Computed values

## tetragonal ZrV$_2$Ga$_4$ in I4/mmm, (101)-oriented surface, 12.0 Å thick film
HSE results
density of states N(E) averaged over approximately E$_F$ ± 0.2 eV: 0.364 states/eV per atom

## rhombohedral Fe$_3$CoNi in R3m, (11-20)-oriented surface, 6.1 Å thick film
r²SCAN results
remark: not the ground state
density of states N(E) averaged over approximately E$_F$ ± 0.2 eV: 0.749 states/eV per atom
spin polarisation near the Fermi level: -56.78 %
maximum local spin moment: 3.171 μ_B

## Sn2Si3C2Ge3 in I-4m2
LDA results
density of states N(E) averaged over approximately E$_F$ ± 0.2 eV: 0.097 states/eV per atom

## tetragonal HfNi$_2$Cu in I4/mmm, (100)-oriented surface, 3.8 Å thick film
r²SCAN results
remark: doubtful
density of states N(E) averaged over approximately E$_F$ ± 0.2 eV: 0.916 states/eV per atom

## tetragonal CoNiCu$_3$ in I4mm, (110)-oriented surface, 7.0 Å thick film
r2SCAN+rVV10 results
density of states N(E) averaged over approximately E$_F$ ± 0.2 eV: 0.625 states/eV per atom
spin polarisation near the Fermi level: -57.50 %
maximum local spin moment: 2.074 μ_B

## tetragonal Ni$_4$Al in I4/m, (001)-oriented surface, 7.1 Å thick film
HSE results
density of states N(E) averaged over approximately E$_F$ ± 0.2 eV: 0.610 states/eV per atom

## tetragonal Sr$_3$CaZn$_2$ in P4mm, (110)-oriented surface, 5.4 Å thick film
SOGGA results
density of states N(E) averaged over approximately E$_F$ ± 0.2 eV: 1.145 states/eV per atom

## monoclinic HfZrV$_2$Se$_8$ in C2/m, ultrathin sheet, 2 layers thick
r2SCAN+D3(BJ) results
density of states N(E) averaged over approximately E$_F$ ± 0.2 eV: 0.285 states/eV per atom
spin polarisation near the Fermi level: 63.21 %
maximum local spin moment: 1.439 μ_B

## CaIn2Ir4Sn4, (001) film, about 14 Å thick (on the ordered crystal's own axes), with Ga for the outermost Sn
HSE12 results
density of states N(E) averaged over approximately E$_F$ ± 0.2 eV: 0.256 states/eV per atom

## monoclinic Zr$_2$Ti$_3$Ni$_2$ in C2/m, (110)-oriented surface, 14.3 Å thick film
HSE results
density of states N(E) averaged over approximately E$_F$ ± 0.2 eV: 0.680 states/eV per atom

## tetragonal Ca$_2$Sn$_2$AsP in P4mm, (110)-oriented surface, 11.8 Å thick film
GGA-PBEsol results
density of states N(E) averaged over approximately E$_F$ ± 0.2 eV: 0.285 states/eV per atom

## hexagonal LaPdPb in P-62m, (10-10)-oriented surface, 13.4 Å thick film
r²SCAN results
density of states N(E) averaged over approximately E$_F$ ± 0.2 eV: 0.516 states/eV per atom

## trigonal Sn$_3$Ge$_4$C in P3m1, (11-20)-oriented surface, 8.1 Å thick film
HSE results
density of states N(E) averaged over approximately E$_F$ ± 0.2 eV: 0.294 states/eV per atom

## TiTaMoRh in F-43m, (110) surface, 6.6 Å film
HSE results
density of states N(E) averaged over approximately E$_F$ ± 0.2 eV: 0.552 states/eV per atom

## TiPt2, (010) film, about 8 Å thick, with Ag for the outermost Pt
r²SCAN results
density of states N(E) averaged over approximately E$_F$ ± 0.2 eV: 0.677 states/eV per atom
spin polarisation near the Fermi level: 17.20 %
maximum local spin moment: 0.910 μ_B

## tetragonal Y$_2$Pd$_2$Au in P4/mbm
r²SCAN results
remark: doubtful
density of states N(E) averaged over approximately E$_F$ ± 0.2 eV: 0.520 states/eV per atom

## tetragonal Ag$_2$Cu$_3$ in I4/mmm, (001)-oriented surface, 8.7 Å thick film
MS0 results
density of states N(E) averaged over approximately E$_F$ ± 0.2 eV: 0.305 states/eV per atom

## monoclinic NbMo$_5$ in C2/m, (010)-oriented surface, 6.7 Å thick film
HSE results
remark: doubtful
density of states N(E) averaged over approximately E$_F$ ± 0.2 eV: 0.695 states/eV per atom

## MgLaCu$_2$, (10-10) thin film, ca. 8 Å thick, outermost copper exchanged for gold
LDA results
density of states N(E) averaged over approximately E$_F$ ± 0.2 eV: 0.643 states/eV per atom

## Ti6In2N in P-3m1, (10-10) surface, 20.4 Å film
HSE results
density of states N(E) averaged over approximately E$_F$ ± 0.2 eV: 0.783 states/eV per atom

## monoclinic Sr$_3$Mg$_2$Al$_4$ in C2/m, (010)-oriented surface, 4.8 Å thick film
GGA-PBEsol results
density of states N(E) averaged over approximately E$_F$ ± 0.2 eV: 0.580 states/eV per atom

## tetragonal Y$_5$AuSe$_4$ in I4/m, (100)-oriented surface, 18.1 Å thick film
r²SCAN results
density of states N(E) averaged over approximately E$_F$ ± 0.2 eV: 0.435 states/eV per atom

## monoclinic Mo$_2$PtPd$_6$ in C2/m
GGA-PBEsol results
density of states N(E) averaged over approximately E$_F$ ± 0.2 eV: 0.951 states/eV per atom

## orthorhombic Fe$_4$PdNi$_5$ in Pmmm
LDA results
density of states N(E) averaged over approximately E$_F$ ± 0.2 eV: 0.763 states/eV per atom
spin polarisation near the Fermi level: -47.19 %
maximum local spin moment: 2.650 μ_B

## tetragonal Ir$_2$Ni in I4/mmm, (001)-oriented surface, 10.8 Å thick film
r²SCAN results
density of states N(E) averaged over approximately E$_F$ ± 0.2 eV: 1.442 states/eV per atom

## trigonal CaAu$_2$AgAl$_2$ in P-3m1, (11-20)-oriented surface, 6.6 Å thick film
r2SCAN+SOC results
density of states N(E) averaged over approximately E$_F$ ± 0.2 eV: 0.443 states/eV per atom

## hexagonal CaHgSn in P6$_3$mc, (10-10)-oriented surface, 4.2 Å thick film
r2SCAN+SOC results
density of states N(E) averaged over approximately E$_F$ ± 0.2 eV: 0.432 states/eV per atom

## cubic vanadium metal in Pm-3n, (001)-oriented surface, 11.2 Å thick film
HSE results
density of states N(E) averaged over approximately E$_F$ ± 0.2 eV: 0.804 states/eV per atom

## Ru₂NdGe₂ in I4/mmm
r²SCAN results
density of states N(E) averaged over approximately E$_F$ ± 0.2 eV: 0.450 states/eV per atom

## tetragonal HfZr$_2$C$_3$ in I4/mmm
MS-PBEl results
density of states N(E) averaged over approximately E$_F$ ± 0.2 eV: 0.131 states/eV per atom

## ZrNiAuAl, (10-10) thin film, ca. 11 Å thick
OFR2 results
density of states N(E) averaged over approximately E$_F$ ± 0.2 eV: 0.639 states/eV per atom

## tetragonal Sc$_4$GeS$_3$ in I4/mmm, (100)-oriented surface, 13.1 Å thick film
SOGGA results
density of states N(E) averaged over approximately E$_F$ ± 0.2 eV: 0.409 states/eV per atom